When Fr$_2$RbYBr$_6$ (francium rubidium yttrium bromide) (Fm$\bar{3}$m) is calculated with r2SCAN+rVV10, the average Bader volume of Fr is 50.6 Å^3, the average Bader volume of Rb is 25.6 Å^3, the average Bader volume of Y is 14.3 Å^3 and the average Bader volume of Br is 45.4 Å^3.
When Rb$_2$Ra$_3$Br$_8$ (rubidium radium bromide) (C2/m) is calculated with r2SCAN+rVV10, the average Bader volume of Rb is 30.0 Å^3, the average Bader volume of Ra is 33.4 Å^3 and the average Bader volume of Br is 46.8 Å^3.
When Sc2Cu2Bi (P4/mbm) is calculated with r²SCAN, the average Bader volume of Sc is 12.2 Å^3, the average Bader volume of Cu is 19.8 Å^3 and the average Bader volume of Bi is 30.7 Å^3.
We ran r²SCAN on CePdGa3 (Cmcm) and found that its average Bader volume of Ce is 21.7 Å^3, its average Bader volume of Pd is 21.3 Å^3 and its average Bader volume of Ga is 17.9 Å^3.
We ran r2SCAN+rVV10 on C$_{16}$H$_{18}$O$_3$ (P2$_1$) and found that its average Bader volume of C is 9.2 Å^3, its average Bader volume of H is 6.3 Å^3 and its average Bader volume of O is 15.5 Å^3.
We ran r2SCAN+rVV10 on KTl2TaCl8 (P-1) and found that its average Bader volume of K is 21.8 Å^3, its average Bader volume of Tl is 32.3 Å^3, its average Bader volume of Ta is 10.8 Å^3 and its average Bader volume of Cl is 31.5 Å^3.
When CsRb2K3Cl6 (C2/m) is calculated with r2SCAN+rVV10, the average Bader volume of Cs is 38.0 Å^3, the average Bader volume of Rb is 29.0 Å^3, the average Bader volume of K is 21.8 Å^3 and the average Bader volume of Cl is 39.6 Å^3.
When CsTlWS4 (P21/m) is calculated with r2SCAN+rVV10, the average Bader volume of Cs is 36.3 Å^3, the average Bader volume of Tl is 30.6 Å^3, the average Bader volume of W is 15.0 Å^3 and the average Bader volume of S is 32.4 Å^3.
When NaAl(CN$_2$)$_2$ (Pbcn) is calculated with r²SCAN, the average Bader volume of Na is 8.1 Å^3, the average Bader volume of Al is 3.5 Å^3, the average Bader volume of C is 6.2 Å^3 and the average Bader volume of N is 15.7 Å^3.
We ran r²SCAN on intermetallic Hf$_8$Pd$_3$Zn (P4/mmm) and found that its average Bader volume of Hf is 17.5 Å^3, its average Bader volume of Pd is 22.3 Å^3 and its average Bader volume of Zn is 20.1 Å^3.
We ran r2SCAN+rVV10 on Rb$_3$Cr$_2$NpSe$_6$ (rubidium chromium neptunium selenide) (C2/m) and found that its average Bader volume of Rb is 27.1 Å^3, its average Bader volume of Cr is 11.6 Å^3, its average Bader volume of Np is 21.5 Å^3 and its average Bader volume of Se is 32.5 Å^3.
When AgInSiSe$_4$ (I$\bar{4}$) is calculated with r2SCAN+rVV10, the average Bader volume of Ag is 23.1 Å^3, the average Bader volume of In is 20.9 Å^3, the average Bader volume of Si is 8.7 Å^3 and the average Bader volume of Se is 33.8 Å^3.
We ran r²SCAN on intermetallic MoNi$_2$Ir (Pnma) and found that its average Bader volume of Mo is 12.3 Å^3, its average Bader volume of Ni is 10.6 Å^3 and its average Bader volume of Ir is 16.9 Å^3.
We ran r2SCAN+rVV10 on Ca$_8$Bi$_5$Te (calcium bismuth telluride) (I$\bar{4}$) and found that its average Bader volume of Ca is 15.7 Å^3, its average Bader volume of Bi is 52.6 Å^3 and its average Bader volume of Te is 49.1 Å^3.
When Ti4VIn3 (P4/mmm) is calculated with r²SCAN, the average Bader volume of Ti is 13.6 Å^3, the average Bader volume of V is 16.3 Å^3 and the average Bader volume of In is 24.6 Å^3.
We ran r²SCAN on EuCrO$_4$(OH) (P2$_1$/c) and found that its average Bader volume of Eu is 14.7 Å^3, its average Bader volume of Cr is 7.1 Å^3, its average Bader volume of O is 15.1 Å^3 and its average Bader volume of H is 2.6 Å^3.
When CrW3(PO4)6 (P1) is calculated with r2SCAN+U, the average Bader volume of Cr is 7.5 Å^3, the average Bader volume of W is 9.6 Å^3, the average Bader volume of P is 2.8 Å^3 and the average Bader volume of O is 16.0 Å^3.
When Ba$_3$Rh$_2$O$_7$ (barium rhodium oxide) (I4/mmm) is calculated with r²SCAN, the average Bader volume of Ba is 21.9 Å^3, the average Bader volume of Rh is 10.6 Å^3 and the average Bader volume of O is 12.1 Å^3.
When La$_3$GaO$_6$ (lanthanum gallium oxide) (Cmc2$_1$) is calculated with r²SCAN, the average Bader volume of La is 18.8 Å^3, the average Bader volume of Ga is 9.7 Å^3 and the average Bader volume of O is 15.3 Å^3.
We ran r²SCAN on hcp Li (P6$_3$/mmc) and found that its average Bader volume of Li is 5.0 Å^3.
When Rb$_2$BaP$_2$O$_6$ (C2/m) is calculated with r²SCAN, the average Bader volume of Rb is 26.0 Å^3, the average Bader volume of Ba is 25.1 Å^3, the average Bader volume of P is 5.5 Å^3 and the average Bader volume of O is 18.3 Å^3.
When TlUO3F (P21/m) is calculated with r²SCAN, the average Bader volume of Tl is 28.8 Å^3, the average Bader volume of U is 14.2 Å^3, the average Bader volume of O is 14.7 Å^3 and the average Bader volume of F is 12.5 Å^3.
When Ag4CuF7 (P-1) is calculated with r2SCAN+U, the average Bader volume of Ag is 17.4 Å^3, the average Bader volume of Cu is 8.9 Å^3 and the average Bader volume of F is 12.4 Å^3.
We ran r²SCAN on intermetallic SrFe$_2$Al$_3$ (Cmcm) and found that its average Bader volume of Sr is 20.1 Å^3, its average Bader volume of Fe is 21.8 Å^3 and its average Bader volume of Al is 16.1 Å^3.